Calculated properties

Calculations on wurtzite ZnO containing 25 at.% magnesium relative to total cations (stress-free, Zn36Mg12O48 SQS supercell, one configuration) with HSE06 (remark: not checked against measurements) yield an a of 3.253 angstrom and a cell parameter c of 5.193 angstrom.

Calculations on an O atom (bonded to 1 In and 2 Ga; 2.65 Å from the defect) at interstitial H (charge -1; as H on metal; nearest metals Ga at 1.7 Å, Zn at 1.7 Å, Ga at 3.0 Å, In at 3.3 Å and Ga at 3.4 Å) in amorphous InGaZnO4 with LAK on r2SCAN geometries (remark: such values missed their lab check; a learned potential made the glass; the structure isn't a minimum in HSE06; usually not the lowest form at this charge) yield a ¹⁷O quadrupolar coupling constant C_Q of 3.41 MHz.